crystal	symmetry	theory	computed energy difference ΔE (absorption onset minus band gap) [eV]	direct absorption onset at α = 10 μm⁻¹ [eV]	optical absorption coefficient for vertical transitions at a wavelength of 589 nm [per μm]	maximum theoretical PV efficiency for a 0.5-micrometer-thick absorber (direct absorption only) [%]
Cd2RhNpO8	Cmmm	r²SCAN shifted to the HSE06 gap	0.36	2.55	0.89	16.4
Ba6Br2ClN3	C2/m, #12	r²SCAN+rVV10 shifted to the HSE06 gap	0.48	2.97	0.19	13.3
In2MnSSe3	P1, #1	r²SCAN+rVV10 shifted to the HSE06 gap	0.11	3.03	0.00	17.8
CdClSb	Ima2, #46	r²SCAN+rVV10 shifted to the HSE06 gap	0.12	2.53	6.2	20.3
BaCl6Te	C2/m, #12	r²SCAN shifted to the HSE06 gap+SOC	0.02	2.80	0.00	13.0
C18H11IN2O	P-1, #2	r²SCAN+rVV10 shifted to the HSE06 gap	0.03	2.85	0.00	7.3
potassium cerium copper sulfide (KCe2CuS5)	I4/mcm, #140	r²SCAN shifted to the HSE06 gap	0.10	1.22	44	27.7
CuO6SrTe	P312, #149	r²SCAN shifted to the HSE06 gap	0.11	1.78	0.00	20.9
potassium iron oxide (K3FeO4)	Pnma, #62	r²SCAN+U shifted to the HSE06 gap	0.06	3.17	0.91	18.1
barium ruthenium oxide (Ba5Ru3O12)	Pnma, #62	r²SCAN shifted to the HSE06 gap	0.13	2.74	0.91	19.4
potassium plutonium chloride (KPuCl6)	C2/m, #12	r²SCAN+rVV10 shifted to the HSE06 gap	0.01	2.40	2.9	26.1
FrAtBr2	R-3m	r²SCAN shifted to the HSE06 gap+SOC	0.39	4.09	0.00	8.1